Computed values

## single ruthenium adatom on the hydrogen-terminated (111) surface of silicon (one hydrogen atom per top-layer atom), including reactions with the surface
HSE06+D3(BJ)//r²SCAN+rVV10 results
remark: the same calculation in r2SCAN+rVV10 missed its lab check; an atom lies within the surface; it reacts with the surface, and a lower structure may well be missing
energy released on adsorbing a free atom from vacuum (positive if exothermic): 4.54 eV

## one Pd atom adsorbed on O-covered TiN(111) (1 ML O at the positions of the next N plane), unreacted adsorbed state
r²SCAN+rVV10 results
remark: this method missed its lab check; an idealized termination
energy released on adsorbing a free atom from vacuum (positive if exothermic): 1.83 eV

## a single Zn adatom on monolayer MoS2, unreacted with the surface
rev-vdW-DF2 results
remark: the same calculation in r2SCAN+rVV10 missed its lab check
energy released on adsorbing a free atom from vacuum (positive if exothermic): 0.16 eV

## Ti monomer on bare RuAl(110), unreacted adsorbed state
DFT-PBEsol results
remark: the same calculation in r2SCAN+rVV10 missed its lab check
energy released on adsorbing a free atom from vacuum (positive if exothermic): 6.57 eV

## a single Ag adatom on hydroxylated monoclinic HfO2(-111), with 2.3 terminal OH and 2.3 bridging OH per nm², unreacted with the surface
HSE06+D3(BJ)//r²SCAN+rVV10 results
remark: the same calculation in r2SCAN+rVV10 missed its lab check
energy released on adsorbing a free atom from vacuum (positive if exothermic): 0.73 eV